Simulation summary

Compound, Space group, Case, Theory, Remark, Result
SrLaNiRuO6, Pc, (001) surface, DFT (r2SCAN), may be polar, surface energy per unit area 1.46 J/m²
triclinic Cs8AgCu16V7Se32, "P1, no. 1", -, r2SCAN+rVV10, -, D_calc 5.10 g/cm^3; energy above the convex hull of competing phases 30 meV atom⁻¹; cohesion energy 3.84 eV atom⁻¹
CuGa3As2Se2, P-4m2, (001) surface, DFT (r2SCAN), may be polar, surface energy per unit area 1.04 J/m²
triclinic copper manganese chromium oxide (Cu7MnCr8O32), "P-1, no. 2", -, r2SCAN+U, -, D_calc 4.17 g/cm^3; energy above the convex hull of competing phases 16 meV atom⁻¹